Simulation summary

Calculations on an In atom (bonded to 6 O; 2.78 Å from the defect) at interstitial H (charge -1; as a hydroxyl; nearest metals Ga at 2.7 Å, In at 2.8 Å, In at 2.8 Å, Zn at 2.9 Å and In at 2.9 Å) in amorphous-phase InGaZnO4 with r²SCAN (remark: such values missed their lab check, which had only other elements; a learned potential made the glass; it may ionize in a larger cell; metals trap two of the electrons, and in HSE06 such forms are almost never as stable as charge +1) yield a ¹¹⁵In quadrupole coupling C_Q (eQV_zz/h) of 138 MHz and an asymmetry ηQ of the quadrupole coupling tensor of 0.61.